Calculated properties

amorphous zinc tin indium oxide (Zn0.38Sn0.33In0.29O1.475) / DFT (r2SCAN) (remark: a learned potential made the glass) / static dielectric constant ε_0: 15.2
amorphous La47Ti30Hf15Lu8 oxide / DFT (r2SCAN) (remark: a learned potential made the glass) / static dielectric constant ε_0: 24.1
amorphous Zr₀.₆₃Hf₀.₂La₀.₁₇O₁.₉₁₅ / DFT (r2SCAN) (remark: a learned potential made the glass) / static dielectric constant ε_0: 24.0
amorphous Sn29In28Al25Ga18 oxide / DFT (r2SCAN) (remark: a learned potential made the glass) / static dielectric constant ε_0: 13.0
amorphous ZrScOxNy (Zr:Sc = 87:13, O:N = 51:49) / DFT (r2SCAN) (remark: a learned potential made the glass) / static dielectric constant ε_0: 27.4
amorphous Ti₀.₃₇Zr₀.₃Hf₀.₂₇Ta₀.₀₆O₂.₀₃ / DFT (r2SCAN) (remark: a learned potential made the glass) / static dielectric constant ε_0: 25.3
amorphous Sn₀.₄₉Si₀.₃Zn₀.₂₁O₁.₇₉ / DFT (r2SCAN) (remark: a learned potential made the glass) / static dielectric constant ε_0: 11.3
amorphous Al67Hf33 oxide / DFT (r2SCAN) (remark: a learned potential made the glass) / static dielectric constant ε_0: 11.9
amorphous Si61Al39 oxynitride with 33% N / DFT (r2SCAN) (remark: a learned potential made the glass) / static dielectric constant ε_0: 7.57
amorphous Zn₀.₅₄Ga₀.₄₆O₁.₂₃ / DFT (r2SCAN) (remark: a learned potential made the glass) / static dielectric constant ε_0: 11.5
amorphous Al₀.₆Sr₀.₄O₁.₃ / DFT (r2SCAN) (remark: a learned potential made the glass) / static dielectric constant ε_0: 10.0
amorphous Zn75In9W9Sn7 oxide / DFT (r2SCAN) (remark: a learned potential made the glass) / static dielectric constant ε_0: 14.7
amorphous Si–Te (25 at.% Si and 75 at.% Te) / DFT (r2SCAN) (remark: a learned potential made the glass) / static dielectric constant ε_0: 14.7
amorphous SiBaOxNy (Si:Ba = 73:27, O:N = 68:32) / DFT (r2SCAN) (remark: a learned potential made the glass) / static dielectric constant ε_0: 9.34
amorphous In69Zn24Hf7 oxide / DFT (r2SCAN) (remark: a learned potential made the glass) / static dielectric constant ε_0: 17.1
amorphous As34S43Se23 / DFT (r2SCAN) (remark: a learned potential made the glass) / static dielectric constant ε_0: 8.84
amorphous Al82Hf18 oxide / DFT (r2SCAN) (remark: a learned potential made the glass) / static dielectric constant ε_0: 10.4
amorphous In₀.₅Sn₀.₂₇Ga₀.₁₄Al₀.₀₉O₁.₆₃₅ / DFT (r2SCAN) (remark: a learned potential made the glass) / static dielectric constant ε_0: 15.0
amorphous Si-H-C-N (15 at.% H, 14 at.% C and 13 at.% N, balance Si, 2.523 g/cm3) / DFT (r2SCAN) (remark: a learned potential made the glass) / static dielectric constant ε_0: 13.0
amorphous Bi12Te88 oxide / DFT (r2SCAN) (remark: a learned potential made the glass) / static dielectric constant ε_0: 23.3
amorphous In₀.₆₇Sn₀.₁₈Zn₀.₀₉Al₀.₀₆O₁.₅₄₅ / DFT (r2SCAN) (remark: a learned potential made the glass) / static dielectric constant ε_0: 16.2
amorphous As35Sb31Se34 / DFT (r2SCAN) (remark: a learned potential made the glass) / static dielectric constant ε_0: 23.5
amorphous AlSiHfOxNy (Al:Si:Hf = 71:22:7, O:N = 77:23) / DFT (r2SCAN) (remark: a learned potential made the glass) / static dielectric constant ε_0: 9.41
amorphous Ta₀.₅₂Ba₀.₁₉Ti₀.₁₇W₀.₁₂O₂.₁₉ / DFT (r2SCAN) (remark: a learned potential made the glass) / static dielectric constant ε_0: 16.5